compound & symmetry & method & remark & result \\
\hline
Sn$_{8}$Ru$_{16}$Ta$_{6}$Ti$_{2}$Sr$_{4}$K & I4mm, No. 107 & r²SCAN+rVV10 & - & flatness of the equilibrium crystal shape 6.59; average surface energy γ$_{avg}$ of the Wulff particle 0.62 J m-2; energy of formation for a particle 5 nanometres in size -0.314 eV per atom; Wulff shape sphericity Ψ 0.54 \\
ZnInPS & R3m & r²SCAN+rVV10 & - & flatness of the equilibrium crystal shape 1; average surface energy γ$_{avg}$ of the Wulff particle 0.69 J m-2 \\
TaSbO$_{4}$F$_{2}$ & C2, No. 5 & r2SCAN & with most of the surface rearranged & flatness of the equilibrium crystal shape 1.54; average surface energy γ$_{avg}$ of the Wulff particle 1.03 J m-2 \\
CaTi4Sn3O12 & I4mm & r2SCAN & with most of the surface rearranged & flatness of the equilibrium crystal shape 1 \\